First-principles data

* SnSb2I2 (P-3m1): r2SCAN+rVV10 volume 38.0 Å³ per atom